DFT results

PBEsol gives ordered K₀.₅Li₀.₅BeP (space group P3̄m1) a frequency of the lowest Γ-point optical mode (negative values denote imaginary frequencies) of 111.9 1/cm, a mean high-frequency relative permittivity of 7.879 and an orientationally averaged refractive index in the long-wavelength limit of 2.807.
CAM-B3LYP predicts that ordered Ge₀.₅Si₀.₅O₂ (space group Cmmm) has a computed lowest direct bandgap of 8.632 eV.
r2SCAN0 gives InAlSb2 (space group P3m1) (-1.5% biaxial strain in the (0001) plane) a computed bandgap energy of 2.0 eV.
MACE-MPA-0 (machine-learned potential) predicts that RbLiCdO₂ (space group C2/m) (+3% isotropic strain within the (001) plane) has a strain energy of 8.415 meV atom⁻¹ and an average in-plane stress (σxx + σyy)/2 (tensile > 0) of 2.543 GPa.